First-principles data

1. La8Ge5Bi [I-4], neutral La vacancy (10-fold site), 28-atom cell: HSE06 (remark: doubtful: the average over energy may be far from the value at the Fermi level itself, and can even change the other way) DOS near EF (about ±0.4 eV) 0.361 states/eV per atom
2. ordered Ba0.5Sr0.5ZnSn(11-20) slab [P-3m1], 9.2 Å thin film: r2SCAN+SOC (remark: doubtful: the cells may differ in a second way, such as a distortion that only some of them made, so their differences needn't come from the stated change) ionization potential (IP) 3.2 eV
3. Rb2H2Te [C2/c]: HSE06 volume 31 Å^3/atom
4. intermetallic Pd6NiIn5(001) slab [Immm], 6.5 Å thin film: BEEF-vdW (remark: doubtful: it includes the strain energy of another functional's geometry) surface energy γ 0.7 J m-2
5. Cs2Rb2Ag2PAs [Pm]: HLE16 electron band mass 0.40 m₀
6. intermetallic Mg2Pd3Cu3 [Pmmm], Li_Cu center (next to 4 Cu, 4 Mg and 4 Pd), 1/12 substitution: r2SCAN+SOC DOS near EF (about ±0.4 eV) 0.241 states/eV per atom
7. Cs2RbGaF6 [Fm-3m], Se substituting for F, 1 in 18: LDA (remark: doubtful: it includes the strain energy of another functional's geometry) substitution energy 6.1 eV
8. intermetallic YNi2Al3 [P6/mmm], V_Y^0 center (18-fold site), 36 atoms per supercell, pure elements as reference: PBEsol E_form 4.3 eV